one Fe atom on a free-standing trigonal-prismatic (1H) MoSe2 monolayer lacking one Se atom in the upper face and the Se atom directly beneath it, adatom at its adsorption site, supercell with 79 sheet atoms / HSE06+rVV10 on r2SCAN+rVV10 geometries / top filled electronic level, measured from the vacuum level on the side where the atom sits -5.23 eV / lowest unoccupied molecular orbital (LUMO) energy with respect to the vacuum on the atom's side of the sheet -4.13 eV
tetragonal (P42/nmc) Hf0.5Zr0.5O2 with Ga on 6.25% of the cation sites and F on 3.12% of the anion sites, stress-free, one quasi-random Hf15Zr15Ga2O62F2 cell / HSE06 (remark: the same calculation in r2SCAN+rVV10 missed its lab check; the tetragonal cell is distorted, and is tetragonal only on average; the cell is held, and may deform if free) / one third of the trace of the static dielectric tensor at fixed strain 35.7 / smallest principal component of the clamped static dielectric tensor 18.7 / middle principal static relative permittivity at fixed strain 36.9 / largest principal static εr at constant strain 51.6
NbAs (space group I41md), free-standing 0.59 nm thick (001) film, 4 atomic layers, unlike faces with the top one Nb-terminated, with 8.3 F atoms/nm² adsorbed in an ordered layer on the top face / RPBE on rescaled r2SCAN geometries (remark: functionals differ widely on its moments) / largest atomic moment, m_max 0.00 μB
tetragonal BaTiO3 (space group P4mm), Nb on Ti's site / HSE06 (remark: the perfect host is probably unstable at 0 K) / distance between Nb and its nearest neighbor O in the +1 charge state 1.87 Å / Δr(Nb) from the lattice site, q = +1 0.07 Å
CuAuSn (space group I4/mmm) / RPBE (remark: not checked against measurements) / λep 0.562 / electron–phonon transport coupling parameter λtr for current along a 0.576 / λtr,c 0.532 / ωln (log-averaged phonon frequency) 6.33 meV
gas-phase reaction Ga(tBu)3 → GaH(tBu)2 + Me2C=CH2 / ωB97M(2)//PBE0-D3(BJ) (remark: not checked against measurements) / enthalpy change of the reaction at 298 K 77.1 kJ mol⁻¹
surface reaction RhHCl2(ads) + H(ads) → RhCl2(ads) + H2(ads) on Rh(111) / harmonic transition-state theory on RPBE//rev-vdW-DF2 (remark: only an estimate, as no saddle converged) / log10 k_fwd (s⁻¹ per site, unit coverages) at 200 °C 7.8 / log10 k_fwd (s⁻¹ per site, unit coverages) at 300 °C 8.8 / log10 k_fwd (s⁻¹ per site, unit coverages) at 400 °C 9.4 / log10 of the backward rate constant in site⁻¹ s⁻¹ at 300 °C and unit coverages 12.3
cubic intermetallic Al3Sc (space group Pm-3m), random distribution of Sc on the Al sublattice, c = 5.8/100 per lattice site, or 8% relative to Al sites only, static ions, directional average / PBEsol + Kubo-Greenwood (remark: not checked against measurements) / residual (zero-temperature) resistivity 87.6 μΩ-cm / ρ_res/c (c = defect concentration) 15 μΩ cm per % of sites
amorphous 2:1:1 indium-gallium-zinc oxide, Ga atom (bonded to 4 O at 1.83 to 1.91 Å), defect-free, melt-quenched sample 4 / HSE06 on r2SCAN geometries (remark: such values missed their lab check; a learned potential made the glass) / ⁷¹Ga quadrupole coupling constant (C_Q) 18.1 MHz
TiN(111) with θ(O) = 1 at the next N sites and θ(H) = 1/3 on top of the O, reaction O-H* + CoCp2 → O-Co(C5H5)* + CpH (CoCp2 = bis(cyclopentadienyl)cobalt), 10 Pa gas pressure, 0.93 nm² cell / transition-state theory on optB88-vdW//r2SCAN+rVV10 (remark: r2SCAN+rVV10 missed its lab check on sticking probabilities; from a constrained structure, not a true saddle; with estimated vibrations) / kB T² d ln k/dT for the reaction from the adsorbed state at 250 °C 1.00 eV / log10 k_fwd (k_fwd in s⁻¹, adsorbed reactant) at 250 °C 3.9 / log10 of the reaction probability at 250 °C -4.7
[Ru(C2H7NO)(H2O)4]²⁺ in aqueous solution, octahedral, singlet, ligand bound by 1 alcohol OH and 1 amine N, protonated at coordinated alcohol O; ligand, in any protonation state: ethanolamine / ωB97M-V/SMD//B3LYP-D4 with no outer waters / IAO partial charge of Ru 0.88 e / intrinsic atomic orbital charge on the ethanolamine ligand 0.46 e / mean net charge per inner-sphere water molecule in the intrinsic atomic orbital basis 0.17 e / most positive IAO partial charge among the hydrogen atoms 0.436 e
bare Mo(110), pivalic acid adsorbed, 1.12 nm² cell / optB88-vdW//r2SCAN+rVV10 (remark: not checked against measurements) / adsorption energy of the intact molecule, negative when bound -1.94 eV